Task: estimate the PET-OMat-S+D3(BJ) (machine-learned potential) result for Cl4K2Ni in P4/mmm.
Answer: V/N 27.8 A^3/atom